Calculated properties

At the RPBE on r2SCAN geometries level, interstitial cobalt diffusion in Ta5N6 in P6_3/mcm (remark: not checked against measurements; a lower path may be missing; may be a little too low, as the path may rely on the cell's periodic images) shows an activation energy for migration within the (001) plane of 3.27 eV, an upper limit on the migration energy for diffusion in all three dimensions of 5.79 eV and a dissolution energy of Co at the rate-limiting saddle point (reference: bulk cobalt) of 6.15 eV.
At the RPBE level, diffusion of the substitutional W–V_Ni complex along the [1-10]-axis Σ3 (112) symmetric tilt grain boundary of NiAl (CsCl type) (remark: not checked against measurements; a lower path may exist) shows a migration energy barrier in the [1-10] direction of 2.45 eV.
At the DFT (PBEsol) level, the Si vacancy on Si-terminated ThSi2-type LaSi2(101) (top atoms shifted to the lowest form found in the cut's own cell) (remark: the same calculation in r2SCAN missed its lab check on pure metals' adatoms; a lower path may exist; this form of the face wouldn't be stable in equilibrium) shows an activation energy for migration across [010] of 1.64 eV and an effective diffusion barrier across [010], formation energy plus migration barrier, stoichiometric crystal at 300 °C of 1.91 eV.
At the RPBE on r2SCAN geometries level, interstitial cadmium diffusion in TaB2 in P6/mmm (remark: not checked against measurements) shows an activation energy for migration within the (001) plane of 2.58 eV, an upper limit on the migration energy for diffusion in all three dimensions of 4.68 eV, a dissolution energy of Cd at the rate-limiting saddle point (reference: bulk cadmium) of 13.68 eV, a ΔE (true interstitial − most stable form, on a host atom's site) of 2.18 eV and a migration barrier for purely interstitial diffusion, without occupying a host lattice site of 2.54 eV.
According to RPBE, diffusion of the pair of substitutional S and a vacancy on Ni sites along the coincidence interface of NiAl(110) with Ru(0001) (matched at 8:15 surface cells, rotated by 30°, Ru strained by -0.2% and -2.2%) (remark: the same calculation in r2SCAN missed its lab check; an idealized interface; a path might leave an antisite behind; a lower path may exist) has a migration energy barrier in the [001] direction of 3.07 eV.
At the DFT (PBEsol) level, interstitial gallium diffusion in zinc blende InP (path: the lowest for long-range travel, charge +3) shows a migration barrier of 1.37 eV.
At the PBEsol on r2SCAN geometries level, hafnium diffusing by the vacancy mechanism in Os in P6_3/mmc (substitutional on the Os site, paired with V_Os) (remark: not checked against measurements) shows an activation energy for migration within the (001) plane of 3.20 eV, an upper limit on the migration energy for diffusion in all three dimensions of 3.33 eV, an E_saddle,max (solute hops) − E_min (solute–vacancy pair) of 1.60 eV and a solute–vacancy binding energy (positive = attractive) of 0.40 eV.
According to optB86b-vdW on r2SCAN geometries, Ta migration by the interstitial mechanism in Mo2C in Pbcn (axes a < c < b) (remark: not checked against measurements) has a migration barrier in all three dimensions of 1.79 eV, a dissolution energy of Ta at the rate-limiting saddle point (reference: bulk tantalum) of 6.65 eV, a ΔE (true interstitial − most stable form, on a host atom's site) of 0.81 eV and a migration barrier for purely interstitial diffusion, without occupying a host lattice site of 1.02 eV.
At the r2SCAN meta-GGA level, vacancy-mediated molybdenum diffusion on the tungsten sublattice in alpha-W (path: the lowest for long-range travel) shows a migration barrier of 1.91 eV.
At the DD-PBE0 level, diffusion of the B interstitial or interstitialcy along the Σ3 (112)[1-10] symmetric tilt grain boundary in diamond-cubic Si (charge 0) (remark: not checked against measurements) shows a migration energy barrier in the [1-10] direction of 1.12 eV and a migration energy barrier in the [11-1] direction of 1.42 eV.
At the RPBE on r2SCAN geometries level, interstitial manganese diffusion in NiSi2 in Fm-3m (remark: not checked against measurements) shows a migration barrier in all three dimensions of 3.31 eV and a dissolution energy of Mn at the rate-limiting saddle point (reference: bulk manganese) of 3.52 eV.
At the RPBE on r2SCAN geometries level, bismuth diffusing by the vacancy mechanism in Ta2N in P-31m (substitutional on the Ta site, paired with V_Ta) (remark: not checked against measurements; activation energies built on it missed their lab check) shows an activation energy for migration within the (001) plane of 4.19 eV, an upper limit on the migration energy for diffusion in all three dimensions of 4.88 eV and an E_saddle,max (solute hops) − E_min (solute–vacancy pair) of 4.07 eV.
At the RPBE level, vacancy-mediated vanadium diffusion on the cobalt sublattice in α-Co (path: the lowest for long-range travel) shows a migration barrier of 0.88 eV.
At the r2SCAN meta-GGA level, interstitial antimony diffusion in TiTaN2 in I4_1/amd (alloy with ordered site occupancies) (remark: not checked against measurements) shows a diffusion barrier along [100] of 2.06 eV, a migration barrier in all three dimensions of 2.15 eV, a dissolution energy of Sb at the rate-limiting saddle point (reference: bulk antimony) of 14.41 eV, a ΔE (true interstitial − most stable form, on a host atom's site) of 1.38 eV and a migration barrier for purely interstitial diffusion, without occupying a host lattice site of 1.98 eV.
According to DFT (PBEsol), diffusion of the interstitial F along the (101) twin boundary in MnP-type NiSi (remark: not checked against measurements; a path might leave an antisite behind; some host atoms leave their sites in the lowest form) has a migration energy barrier in the [010] direction of 1.44 eV, a migration energy barrier in the [-101] direction of 1.46 eV, an excess migration barrier over bulk for the easiest direction of 0.97 eV and a migration barrier in the easiest direction minus the bulk's, plus the segregation energy of -1.37 eV.
At the RPBE on r2SCAN geometries level, indium diffusing by the vacancy mechanism in OsAl in Pm-3m (substitutional on the Al site, paired with V_Al) (remark: not checked against measurements; an upper bound; activation energies built on it missed their lab check) shows a migration barrier in all three dimensions of 3.94 eV and an E_saddle,max (solute hops) − E_min (solute–vacancy pair) of 3.38 eV.
At the DFT (PBEsol) level, diffusion of the pair of substitutional Ni and a vacancy on Ti sites in bulk C54 TiSi2 (remark: not checked against measurements) shows a migration energy of 4.05 eV.
At the optB86b-vdW on r2SCAN geometries level, Va_Al migration in AuAl2 in Fm-3m (self-diffusion) (remark: not checked against measurements; activation energies built on it missed their lab check) shows a migration barrier in all three dimensions of 0.89 eV.
At the RPBE on r2SCAN geometries level, antimony diffusing by the vacancy mechanism in PtAl2 in Fm-3m (substitutional on the Al site, paired with V_Al) (remark: not checked against measurements; activation energies built on it missed their lab check) shows a migration barrier in all three dimensions of 1.21 eV and an E_saddle,max (solute hops) − E_min (solute–vacancy pair) of 1.21 eV.
At the RPBE level, diffusion of the interstitial O along the coincidence interface of tetragonal WSi2(110) with N-terminated TiN(111) (4:9 lattice match, 0.2° rotation, strains of 1.2% and 0.4% in TiN) (remark: the same calculation in r2SCAN missed its lab check; an idealized interface; some host atoms leave their sites in the lowest form) shows a migration energy barrier in the [-111] direction of 1.33 eV, an activation energy for in-plane migration normal to [-111] of 1.33 eV, an excess migration barrier over bulk for the easiest direction of 0.45 eV and a migration barrier in the easiest direction minus the bulk's, plus the segregation energy of -3.34 eV.
According to r2SCAN meta-GGA, iron diffusing by the vacancy mechanism in ZrN in Fm-3m (substitutional on the Zr site, paired with V_Zr) (remark: not checked against measurements; activation energies built on it missed their lab check) has a migration barrier in all three dimensions of 3.03 eV and an E_saddle,max (solute hops) − E_min (solute–vacancy pair) of 3.03 eV.
According to optB86b-vdW on r2SCAN geometries, interstitial tin diffusion in HfN in Fm-3m (remark: not checked against measurements) has a migration barrier in all three dimensions of 3.19 eV, a dissolution energy of Sn at the rate-limiting saddle point (reference: bulk tin) of 16.16 eV, a ΔE (true interstitial − most stable form, on a host atom's site) of 2.84 eV and a migration barrier for purely interstitial diffusion, without occupying a host lattice site of 0.42 eV.
According to PBEsol on r2SCAN geometries, tin diffusing by the vacancy mechanism in NbC in Fm-3m (substitutional on the C site, paired with V_C) (remark: not checked against measurements; the ideal crystal is unstable in this method; activation energies built on it missed their lab check) has a migration barrier in all three dimensions of 2.79 eV and an E_saddle,max (solute hops) − E_min (solute–vacancy pair) of 2.56 eV.
At the r2SCAN meta-GGA level, sodium diffusing by the vacancy mechanism in ScAl in Pm-3m (substitutional on the Al site, paired with V_Al) (remark: not checked against measurements; the whole cell distorts, so it may depend on the cell's size; an upper bound; activation energies built on it missed their lab check) shows a migration barrier in all three dimensions of 2.89 eV and an E_saddle,max (solute hops) − E_min (solute–vacancy pair) of 1.23 eV.
At the RPBE on r2SCAN geometries level, Ag migration by the vacancy mechanism in NbN in P-6m2 (on N's site, paired with a vacancy of N) (remark: not checked against measurements; an upper bound; activation energies built on it missed their lab check) shows an activation energy for migration within the (001) plane of 2.79 eV, an upper limit on the migration energy for diffusion in all three dimensions of 3.92 eV and an E_saddle,max (solute hops) − E_min (solute–vacancy pair) of 1.08 eV.
At the r2SCAN meta-GGA level, diffusion of the interstitial B along the (114)[1-10] symmetric tilt grain boundary in C11b MoSi2 (remark: not checked against measurements) shows a migration energy barrier in the [22-1] direction of 2.00 eV.
According to r2SCAN meta-GGA, diffusion of the N self-interstitial along the Σ5 (310)[001] symmetric tilt grain boundary in rock-salt TiN (remark: not checked against measurements) has a migration energy barrier in the [001] direction of 2.23 eV, a migration energy barrier in the [1-30] direction of 2.33 eV, an excess migration barrier over bulk for the easiest direction of 1.60 eV and a migration barrier in the easiest direction minus the bulk's, plus the segregation energy of -2.54 eV.
At the r2SCAN meta-GGA level, interstitial carbon diffusion in cubic Y2O3 (path: the lowest for long-range travel along one line, charge -2) (remark: not checked against measurements) shows a migration barrier of 1.51 eV.
At the DFT (PBEsol) level, diffusion of the interstitial N along the coincidence interface of Si-terminated NiSi2(111) with Ti-terminated TiN(111) (7:12 lattice match, 10.9° rotation, strains of -2.8% and -2.8% in TiN) (remark: the same calculation in r2SCAN missed its lab check; an idealized interface) shows a migration energy barrier in the [-101] direction of 1.45 eV, a migration energy barrier in the [1-21] direction of 1.45 eV, an excess migration barrier over bulk for the easiest direction of 1.10 eV and a migration barrier in the easiest direction minus the bulk's, plus the segregation energy of -1.11 eV.
According to HSE06 hybrid DFT, interstitial tin diffusion in zinc blende BN (path: the lowest for long-range travel, charge +2) (remark: not checked against measurements) has a migration barrier of 7.14 eV.
According to r2SCAN meta-GGA, diffusion of the pair of substitutional Cl and a vacancy on Al sites along the coincidence interface of Al3Sc(111) with Ta-terminated WC-type TaN(0001) (1:4 lattice match, 0° rotation, strains of -1.6% and -1.6% in TaN) (remark: this method missed its lab check; an idealized interface) has a migration energy barrier in the [10-1] direction of 1.57 eV, a migration energy barrier in the [-12-1] direction of 1.57 eV, an excess migration barrier over bulk for the easiest direction of -0.03 eV and a migration barrier in the easiest direction minus the bulk's, plus the segregation energy of 0.00 eV.
According to HSE06 hybrid DFT, vacancy-mediated lithium diffusion on the zinc sublattice in zinc blende ZnS in F-43m (path: the lowest for long-range travel, charge -3) (remark: the pair may not be bound; not checked against measurements) has a migration barrier of 1.19 eV, an activation volume for migration (positive when the barrier increases with pressure) of -1.4 Å^3, a minimum ∂E_m/∂ε_biax over orientations, (001) plane, tensile strain positive of -31 meV/%, a rate of change of the diffusion barrier with equibiaxial tensile strain in the (001) plane, highest value over orientations of 78 meV/%, a minimum strain derivative of the migration barrier over orientations, uniaxial stress along [110] (tensile strain positive) of -17 meV/% and a highest change in migration barrier per unit tensile strain over all orientations, uniaxial stress along [110] of 53 meV/%.